With r2SCAN, we obtain for Al3B4N7 (R3m) (ε_[11-20] = -0.5%, uniaxial) a hole mass (harmonic mean over directions) of 0.881 m_e, an energy relative to the unstrained cell of 0.294 meV/atom and a uniaxial stress, positive in tension of -2.050 GPa. Calculations on orthorhombic cadmium diphosphide (at a pressure of 1 GPa) with vdW-DF-cx yield a hole mass (harmonic mean over directions) of 0.527 m_e. With PBEsol, we obtain for layered perovskite strontium pyroniobate (Cmc2_1) (-2.4% uniaxial deformation along [001], cell otherwise fixed) (remark: doubtful) a hole mass (harmonic mean over directions) of 2.413 m_e. Calculations on Ba2AuS2Br (R-3m) with LDA yield a hole mass (harmonic mean over directions) of 2.773 m_e.